Calculated properties

Mo$_{8}$O$_{15}$N (space group P1) / PBEsol / ρ 6.50 g/cm3 / energy relative to competing phases 19 meV per atom / density of states at the Fermi energy 0.28 per eV per atom
ScHTe (space group P$\bar{6}$m2) / r²SCAN / ρ 5.75 g/cm3 / energy relative to competing phases 14 meV per atom / cohesive energy E$_{c}$ 3.93 eV atom⁻¹
NiZrS$_{2}$ (space group P6$_{3}$mc), no spin / r²SCAN+rVV10 / ρ 5.28 g/cm3 / cohesive energy E$_{c}$ 5.65 eV atom⁻¹
HgGa$_{2}$Si$_{6}$Se$_{2}$ (space group P$\bar{3}$m1) / r²SCAN+rVV10 / ρ 4.37 g/cm3 / energy relative to competing phases 29 meV per atom / cohesive energy E$_{c}$ 3.95 eV atom⁻¹
Bi$_{2}$CuSbSe$_{5}$ (space group Pnma) / r²SCAN+rVV10 / ρ 6.69 g/cm3 / cohesive energy E$_{c}$ 3.12 eV atom⁻¹
K$_{4}$Cu$_{6}$O$_{5}$ (space group P$\bar{6}$2c) / r²SCAN+U / ρ 4.02 g/cm3 / energy relative to competing phases 15 meV per atom
Pt$_{3}$In$_{2}$S$_{2}$ (space group R$\bar{3}$m) / r²SCAN / ρ 10.77 g/cm3 / energy relative to competing phases 129 meV per atom / cohesive energy E$_{c}$ 4.45 eV atom⁻¹ / density of states at the Fermi energy 0.31 per eV per atom
K$_{3}$CuMg$_{2}$Si$_{2}$O$_{8}$ (space group Pca2$_{1}$) / r²SCAN+rVV10 / ρ 3.06 g/cm3 / energy relative to competing phases 60 meV per atom / cohesive energy E$_{c}$ 5.20 eV atom⁻¹
Pd$_{2}$Pt$_{8}$As$_{3}$Se$_{5}$ (space group P1) / r²SCAN / ρ 11.86 g/cm3 / energy relative to competing phases 30 meV per atom / cohesive energy E$_{c}$ 4.54 eV atom⁻¹ / density of states at the Fermi energy 0.34 per eV per atom
PdPtP$_{4}$ (space group P2$_{1}$/c) / r²SCAN+rVV10 / ρ 7.55 g/cm3 / energy relative to competing phases 23 meV per atom / cohesive energy E$_{c}$ 4.75 eV atom⁻¹
baddeleyite TiO$_{2}$ / r²SCAN+rVV10 / ρ 4.61 g/cm3 / energy relative to competing phases 27 meV per atom / cohesive energy E$_{c}$ 6.89 eV atom⁻¹ [observed: density = 4.72 g/cm³ (akaogiite); TiO2 (phase not stated): cohesive energy = 458 kcal/mol (experimental atomization energy)]
YIn$_{2}$Ga$_{3}$O$_{9}$ (space group P6$_{3}$cm) / r²SCAN / ρ 6.35 g/cm3 / energy relative to competing phases 38 meV per atom / cohesive energy E$_{c}$ 5.16 eV atom⁻¹
LiYCd2Te4 (space group P3m1) / r²SCAN+rVV10 / ρ 5.22 g/cm3 / energy relative to competing phases 40 meV per atom / cohesive energy E$_{c}$ 3.31 eV atom⁻¹
ScTi$_{2}$B$_{6}$ (space group P6/mmm) / r²SCAN / ρ 4.22 g/cm3 / energy relative to competing phases 1 meV per atom / cohesive energy E$_{c}$ 6.66 eV atom⁻¹ / density of states at the Fermi energy 0.21 per eV per atom
Ru$_{2}$HfGa (space group Fm$\bar{3}$m) / r²SCAN / ρ 12.34 g/cm3 / energy relative to competing phases 17 meV per atom / cohesive energy E$_{c}$ 6.09 eV atom⁻¹ / density of states at the Fermi energy 0.88 per eV per atom
CsMo$_{2}$O$_{6}$ (space group R3m), no spin / r²SCAN+rVV10 / ρ 5.13 g/cm3 / cohesive energy E$_{c}$ 5.53 eV atom⁻¹ / density of states at the Fermi energy 0.927 per eV per atom